Computed values

Task: estimate the AM05 result for MgZnO2 (P3m1, trigonal) (P3m1 order with 25% unlike pairs) (remark: doubtful: it includes the strain energy of another functional's geometry).
Answer: total energy minus that of the P3m1 configuration in which 38% of pairs are unlike 1.682 meV/atom